First-principles data

Within LDA, the Ba₅Ga (110) surface (space group No. 123) (5.8 Å slab) is found to have a D(E) averaged from about 0.2 eV below to about 0.2 eV above EF of 1.220 states/eV per atom. Within r²SCAN+SOC, the (100) surface of TaNbPd (space group P4/nmm) (8.2 Å film) is found to have a D(E) averaged from about 0.2 eV below to about 0.2 eV above EF of 0.887 states/eV per atom. Within PBEsol, the (010) surface of Ru3CoNi2 (space group Cm) (6.5 Å film) is found to have a D(E) averaged from about 0.2 eV below to about 0.2 eV above EF of 1.512 states/eV per atom, a spin polarization around the Fermi energy of -9.30 % and a largest single-site spin moment (m_max) of 1.651 Bohr magnetons. Within HSE06, the ScZr₂In₃ (100) surface (space group No. 65) (8.8 Å slab) is found to have a D(E) averaged from about 0.2 eV below to about 0.2 eV above EF of 0.660 states/eV per atom. Within PBEsol, Cu2AsCl (space group P3m1) is found to have a D(E) averaged from about 0.2 eV below to about 0.2 eV above EF of 0.386 states/eV per atom and an average vF of 4.838 10⁵ m/s. Within LDA, Ni₂AuSn₄ (space group No. 166) is found to have a D(E) averaged from about 0.2 eV below to about 0.2 eV above EF of 0.386 states/eV per atom. Within r2SCAN, CaIn₂Ge₂ (space group No. 164) is found to have a D(E) averaged from about 0.2 eV below to about 0.2 eV above EF of 0.098 states/eV per atom. Within BLYP, Sr₂Au₂Sb (space group No. 71) is found to have a D(E) averaged from about 0.2 eV below to about 0.2 eV above EF of 0.385 states/eV per atom. the Ti₂CoNiSi₂ (010) surface (space group No. 26) (13.8 Å slab) was studied in r2SCAN, where its D(E) averaged from about 0.2 eV below to about 0.2 eV above EF equals 0.726 states/eV per atom. Mo2CSi (space group P-6m2) was studied in LDA, where its D(E) averaged from about 0.2 eV below to about 0.2 eV above EF equals 0.399 states/eV per atom and its average vF equals 4.167 10⁵ m/s. Within HSE06, the IrBi₂ (001) surface (space group No. 12) (11.7 Å slab) is found to have a D(E) averaged from about 0.2 eV below to about 0.2 eV above EF of 0.392 states/eV per atom. Within PBEsol, the Co₂Pt₄CuAl (010) surface (space group No. 8) (6.8 Å slab) is found to have a D(E) averaged from about 0.2 eV below to about 0.2 eV above EF of 1.114 states/eV per atom, a spin polarization around the Fermi energy of -47.00 % and a largest single-site spin moment (m_max) of 1.945 Bohr magnetons. The (110) surface of Nb3Rh (space group Fm-3m) (9.0 Å film) was studied in PBEsol, where its D(E) averaged from about 0.2 eV below to about 0.2 eV above EF equals 0.883 states/eV per atom. The (101) surface of W4Rh5Zn (space group P4/mmm) (5.4 Å film) was studied in PBEsol, where its D(E) averaged from about 0.2 eV below to about 0.2 eV above EF equals 0.964 states/eV per atom. Sc₃SiSe₂ (space group No. 71) was studied in PBEsol, where its D(E) averaged from about 0.2 eV below to about 0.2 eV above EF equals 0.321 states/eV per atom. Within r²SCAN+SOC, the (100) surface of BaMg2AgSi (space group I4mm) (9.1 Å film) is found to have a D(E) averaged from about 0.2 eV below to about 0.2 eV above EF of 0.462 states/eV per atom. Within r²SCAN+D3(BJ), a sheet of BiTeSe4 (space group P-1) (1 layer) is found to have a D(E) averaged from about 0.2 eV below to about 0.2 eV above EF of 0.540 states/eV per atom. The (100) surface of Pt3Cu4 (space group C2/m) (15.6 Å film) was studied in HSE06, where its D(E) averaged from about 0.2 eV below to about 0.2 eV above EF equals 0.345 states/eV per atom. A (10-10) film of Zr2NiZn3 (about 9 Å thick (on the ordered crystal's own axes), with Ag for the outermost Zn) was studied in r2SCAN, where its D(E) averaged from about 0.2 eV below to about 0.2 eV above EF equals 0.623 states/eV per atom, its spin polarization around the Fermi energy equals 1.54 % and its largest single-site spin moment (m_max) equals 0.808 Bohr magnetons. Within optB88-vdW, the (110) surface of TaW4Ir5 (space group P4/mmm) (7.8 Å film) is found to have a D(E) averaged from about 0.2 eV below to about 0.2 eV above EF of 0.989 states/eV per atom. Within PBEsol, the Ag₂Al (100) surface (space group No. 15) (14.2 Å slab) is found to have a D(E) averaged from about 0.2 eV below to about 0.2 eV above EF of 0.304 states/eV per atom. the Ti₃Ni₅ (110) surface (space group No. 123) (10.8 Å slab) was studied in r2SCAN, where its D(E) averaged from about 0.2 eV below to about 0.2 eV above EF equals 0.686 states/eV per atom. Within HSE06, the Sc₄RhCu₂Ga (101̄0) surface (space group No. 166) (5.3 Å slab) is found to have a D(E) averaged from about 0.2 eV below to about 0.2 eV above EF of 0.595 states/eV per atom. Within BEEF-vdW, the Cu₃Sn (112̄0) surface (space group No. 194) (13.7 Å slab) is found to have a D(E) averaged from about 0.2 eV below to about 0.2 eV above EF of 0.331 states/eV per atom. A slab cut parallel to the (010) plane of Mg₂Zn₃Al₂ (thickness: approx. 10 Å, indexing: ordered cell, substitution: Cd for outermost Mg) was studied in PBEsol, where its D(E) averaged from about 0.2 eV below to about 0.2 eV above EF equals 0.433 states/eV per atom. the SrPdCuGe₂ (100) surface (space group No. 119) (6.5 Å slab) was studied in HSE06, where its D(E) averaged from about 0.2 eV below to about 0.2 eV above EF equals 0.478 states/eV per atom. Within PBEsol, the (001) surface of Fe3Co2 (space group I4/mmm) (7.0 Å film) is found to have a D(E) averaged from about 0.2 eV below to about 0.2 eV above EF of 1.313 states/eV per atom, a spin polarization around the Fermi energy of -74.22 % and a largest single-site spin moment (m_max) of 2.895 Bohr magnetons. SrAuCuGe2 (space group I-4m2) was studied in r2SCAN, where its D(E) averaged from about 0.2 eV below to about 0.2 eV above EF equals 0.308 states/eV per atom. Within r²SCAN+D3(BJ), the Sr₂Cu (100) surface (space group No. 139) (9.5 Å slab) is found to have a D(E) averaged from about 0.2 eV below to about 0.2 eV above EF of 0.926 states/eV per atom. Within optB88-vdW, the (010) surface of Ca3PdNi (space group P21/m) (4.2 Å film) is found to have a D(E) averaged from about 0.2 eV below to about 0.2 eV above EF of 0.504 states/eV per atom. Within PBEsol, a slab cut parallel to the (101) plane of Fe₂Co₄CGe₂ (film thickness ~12 Å, {111}-oriented with respect to the parent cubic axes) (remark: doubtful) is found to have a D(E) averaged from about 0.2 eV below to about 0.2 eV above EF of 0.940 states/eV per atom, a spin polarization around the Fermi energy of -16.73 % and a largest single-site spin moment (m_max) of 2.051 Bohr magnetons. Within HSEsol, the PdNi₂Au₃Sn₆ (101̄0) surface (space group No. 164) (7.1 Å slab) is found to have a D(E) averaged from about 0.2 eV below to about 0.2 eV above EF of 0.443 states/eV per atom.